amorphous Al2O3 with 7.2 OH per nm², benzotriazole adsorbed, 1.11 nm² cell
functional: r2SCAN+rVV10
remark: includes a surface proton's move; one patch of a glass that a learned potential made; the slab has a lower form
shortest distance from the molecule's N to the surface's Al: 2.05 Å
shortest distance from the molecule's H to the surface's O: 1.77 Å
percentage elongation of the most stretched N-H bond of the adsorbate: 4 %
Bader charge of the adsorbate: -0.03 e